Simulation summary

Formula & Symmetry & Theory & Result \\
\hline
SrPaBr6 & C2/c & HSE06 & calculated band gap 3.34 eV \\
Zr3P2 & Pnma & r2SCAN & reflectance (450 nm) 43 %; reflectance (550 nm) 47 %; reflectance (633 nm) 52 %; reflectance (650 nm) 52 % \\
Ag3Al & Pmmn & r2SCAN & bulk modulus 109 GPa \\
Rh2ZrSn & I4/mmm & r2SCAN & resistivity times mean free path along worst axis 42.7 ×10⁻¹⁶ Ω m² \\
TiNi6Sn & P4/mmm & r2SCAN & interband ε2 (0.5 eV) 18; interband ε2 (0.75 eV) 52; interband ε2 (1 eV) 83; interband ε2 (1.25 eV) 54; interband ε2 (1.5 eV) 57; interband ε2 (2 eV) 27 \\
Ba2AuSe & Cmcm & r²SCAN+rVV10 & calculated band gap 0.00 eV \\
cubic caesium manganese fluoride & Pm-3m & HSE06 & calculated band gap 6.08 eV \\
DyMoO4F & P21/c & r2SCAN & field gradient Vzz (Mo) 5.66 ×10²¹ V/m²; field gradient's asymmetry (Mo) 0.76; quadrupole coupling size (Mo) 3.01 MHz; highest NQR line (Mo) 0.829 MHz; field gradient Vzz (F) -2.69 ×10²¹ V/m²; field gradient's asymmetry (F) 0.74 \\
Sr2Au3 & Immm & r2SCAN & bulk modulus 55 GPa \\
Rh5Cu & P4/mmm & r2SCAN & energy of formation 0.04 eV per atom \\
Ca2La & Cmcm & r2SCAN & net moment 0.30 μB per atom \\
Zr2Rh2Ga3 & C2/m & r2SCAN & mean Bader charge (Zr) 1.61 e; mean Bader charge (Rh) -1.42 e; mean Bader charge (Ga) -0.13 e \\